compound  case  functional  remark  ⁶⁷Zn quadrupole coupling constant (C_Q) [MHz]
amorphous oxide of Ga and Zn in the atomic ratio 1:2  Zn atom (bonded to 4 O at 1.90 to 2.04 Å), quenched, defect-free, sample ID 4  HSE06 on r²SCAN geometries  such values missed their lab check; a learned potential made the glass; the sign means little, as η is near 1  24.9
amorphous oxide of Ga and Zn in the atomic ratio 1:5  Zn atom (bonded to 4 O; 3.79 Å from the defect) at interstitial H (charge -1; as H on metal; nearest metals Zn at 1.6 Å, Zn at 1.8 Å, Zn at 3.0 Å, Zn at 3.0 Å and Zn at 3.2 Å)  HSE06 on r²SCAN geometries  such values missed their lab check; a learned potential made the glass; usually not the lowest form at this charge  10.8
amorphous In-Ga-Zn oxide (In:Ga:Zn = 2:1:3)  Zn atom (bonded to 4 O at 1.88 to 2.03 Å), defect-free, quenched sample 5  HSE06 on r²SCAN geometries  such values missed their lab check; a learned potential made the glass  32.1
amorphous In-Ga-Zn-O (In:Ga:Zn = 5:1:6)  Zn atom (bonded to 4 O; 3.10 Å from the defect) at an O vacancy holding one H (charge -1; as H on metal; the missing O was bonded to 2 In and 2 Zn; nearest metals Zn at 2.0 Å, In at 2.0 Å, Zn at 2.2 Å, In at 2.4 Å and Zn at 3.1 Å)  LAK on r²SCAN geometries  such values missed their lab check; a learned potential made the glass; it may ionize in a larger cell; metals trap two of the electrons, and in HSE06 such forms are almost never as stable as charge +1  11.4